Formula & Symmetry & System & Method & Remark & Result \\
\hline
hydrolytic Si–Cl bond cleavage by aqueous acid (H3O⁺) in the Si(SiH3)3–Cl cluster model of halogen-etched Si & - & no further explicit solvent waters, etchant at 1 M, direct pathway, no adduct & PBE0-D3(BJ)/SMD//B3LYP-D4 & this method missed its lab check; the change with temperature is unreliable; with so few waters the barrier may be far off & decadic logarithm of the Eyring–Polanyi rate per bond in s⁻¹ at 80 °C with etchant at 1 mol dm⁻³ -15.5; decadic logarithm of the Eyring–Polanyi rate per bond in s⁻¹ at 160 °C with etchant at 1 mol dm⁻³ -11.3 \\
β-Si3N4 & - & H in an interstitial position next to a N vacancy (H_i–V_N), N site type: 3 × Si at mean 1.73 Å, spin polarization 1 μB at q = +1 and 0 μB at q = 0, metastable minimum used for q = 0 & HSE & one charge is never the lowest (negative U) & charge-state transition level (+/0) referenced to the VBM 1.78 eV; donor ionization energy (+/0) 3.99 eV \\
a-HfO2/a-Al2O3 interface with a nearby oxygen vacancy & - & with the Fermi level at the a-HfO2 VBM and O2 molecules as reference state, 1.9 Å into a-Al2O3 from interface 1, 3 aluminum neighbors & HISS & one site in one model; not checked against measurements & formation energy for a defect charge of +1 2.32 eV; formation energy for a defect charge of 0 6.45 eV \\
reaction MoCp2Cl2* → MoCpCl2* + (Cp)* on Mo(110) precovered with 14.3 Al per nm² & - & periodic surface cell of 1.75 square nanometres & RPBE//rev-vdW-DF2 & only an estimate, as no saddle converged & reaction barrier measured from the adsorbed reactant 0.95 eV; transition-state level on the energy profile, with the gas-phase reactant as zero 0.61 eV \\
bare ruthenium (0001) substrate & - & band of the antisymmetric deformation of CH3 bonded to Al (2 modes per cell) at the reacting site after the step AlMe3 → AlMe2* + Me*, slab model with a cell area of 1.0 nm² & r²SCAN+rVV10 & such values missed their lab check in r2SCAN+rVV10; the product may have lower forms & intensity-weighted average harmonic wavenumber 1431 cm^-1; ν̃_harm with H replaced by ²H 1035 cm^-1 \\
decomposition of H2O2* into OOH* and H* over Ir(111) with MeCp preadsorbed at 1.9 × 10¹⁴ cm⁻² & - & periodic surface cell of 1.61 square nanometres & optB88-vdW//rev-vdW-DF2 & not checked against measurements; an adsorbed state may be short-lived & reaction energy relative to isolated adsorbed species, without coadsorbate interactions -0.27 eV \\
TiN/Al0.67Sc0.33N/TiN stack in short circuit ((0001)-oriented wurtzite film, Ti-terminated (111) electrodes) & - & 8 cation planes thick, ordered alloy with zigzag chains of the rarer cation, rock-salt TiN strained to fit the film, abrupt single-domain model, polarized from bottom to top, with one added N atom in the layer of cation plane 2 from the bottom, one per 55 Å², neutral cell & LDA on r²SCAN+rVV10 geometries & not checked against measurements; the electrode is strained by up to 5.6% & E_f of the added N vs. N2 at 0 K (uncorrected) 0.98 eV \\
NbBr5/NbSi2(10-12) (Si-terminated, Si precoverage 13.7 nm⁻²) & - & periodic surface cell of 1.53 square nanometres & RPBE//rev-vdW-DF2 & the same calculation in rev-vdW-DF2 missed its lab check on clean surfaces; the surface itself rearranges; the layer has a lower arrangement that the search missed & binding energy to the surface (negative if bound) -0.32 eV \\
a-La2O3/a-HfO2 stack & - & O atom (bonded to 4 La at 2.25 to 3.14 Å; 6.3 Å from the defect's centre; 4.9 Å into the amorphous La2O3 from the other interface) at an O vacancy (charge +1; spin moment 1 μB; 3.5 Å into the amorphous La2O3 from the interface) in a stack & HSE06 ΔSCF & atoms' shifts narrowly missed their lab check; one small model of the interface; the mean of any spin-split line & O 1s XPS peak shift toward higher binding energy from the average position inside the amorphous La2O3 before the defect is introduced -0.12 eV \\
elementary step SiBr3CH3* → SiBr3* + CH3* over Si/Ti-terminated C54-TiSi2(131) with lattice axes ordered a < b < c & - & - & rev-vdW-DF2 & this method missed its lab check; only an estimate, as no saddle converged; further bonds break past the saddle & reaction barrier measured from the adsorbed reactant 0.51 eV; transition-state level on the energy profile, with the gas-phase reactant as zero -0.65 eV \\
CO2 adsorbed on hydroxylated monoclinic HfO2(001) with 7.6 × 10¹⁴ bridging OH per cm² & - & undissociated, 0.95 molecules/nm² & r²SCAN+rVV10 & a bond of the surface opens & deformation energy of the surface 4.88 eV; energy cost of distorting the adsorbate from its free geometry to its adsorbed geometry 4.09 eV; interaction energy of the deformed adsorbate and surface -9.70 eV; ΔEc,nl on adsorption (nonlocal dispersion term) -0.23 eV; adsorption ΔZPE 0.07 eV; maximum adsorbate vibrational wavenumber (harmonic approximation) 1803 cm^-1 \\
aqueous GaCl2(H2O)-NHGa(OH)2(H2O) + HF2⁻ reaction (Ga–N cleavage, GaN cluster model) & - & plus 3 explicit H2O, etchant conc. 1 M, route beginning with attachment of the incoming group to the metal & ωB97M-V/C-PCM//B3LYP-D4 & this method missed its lab check; includes the metal's uptake of water; the metal may hold too few waters; forms with a further bridge, which can be much lower, were left out & Gibbs free energy of the product complex relative to the separated reactants at 25 °C -50.9 kJ mol⁻¹ \\
parallel bilayer of GaSe-type AlSe on GaSe in AbbA CaaC stacking & - & bottom-up stacking notation, uppercase anions, strained into a commensurate 1×1 cell & r²SCAN+rVV10 & not checked against measurements & stacking energy relative to AbbA BccB -0.06 meV per unit cell; interlayer spacing d (between the facing atomic planes) 3.342 Å; out-of-plane potential difference (top minus bottom, in vacuum) 40.8 mV; interlayer shear frequency ωS in the rigid-layer model 13.6 cm^-1; rigid-layer breathing mode frequency 26.3 cm^-1; interlayer electron transfer (bottom to top) -1.19 ×10¹² cm⁻² \\
4H-SiC & P63mc & vanadium (V, which isn't a vacancy) on Si's site next to interstitial F, 4H polytype, charge -2, spin 1, on the hexagonal site of Si, about Cs symmetry, nucleus: V with 1 F at 1.92 Å and 4 C at 2.03 to 2.09 Å, part of the defect and with the most spin & HSE & transition-metal guests' couplings missed their lab check; the orbital term is left out, and may be large & isotropic ⁵¹V hyperfine coupling constant -75.7 MHz; ⁵¹V anisotropic hyperfine coupling constant b (A∥ = A_iso + 2b) 7.98 MHz \\
zinc-blende GaAs & F-43m, #216 & Se on the As site next to C on the As site (SeAs–CAs), charge 0, Cs symmetry, local vibrational mode: the 2nd highest of 3 & PBEsol at r²SCAN's lattice & - & harmonic frequency calculated in the 64-atom host supercell with one k-point 566 cm^-1 \\
near-interface O interstitial in Al2O3/Ge(001) & - & 0.1 Å into the amorphous Al2O3 from interface 2, the lower (001) face of Ge against Al2O3, bonded to 1 Al + 2 Ge at charge 0, bonded to 2 Ge at charge -2, Fermi level at the VBM of Ge, against O2 molecules & r²SCAN & one site in one model; the defect moves or rebonds away from this site; not converged with the cell's size; not checked against measurements & formation energy for a defect charge of 0 -2.18 eV \\